According to r2SCAN, RbICl2 (P63/mmc) has a lattice parameter a of 5.322 angstrom, a c-axis lattice parameter of 15.35 angstrom, a mass density of 2.499 g/cm^3 and a mean distance to the closest neighbouring atom of 2.760 angstrom.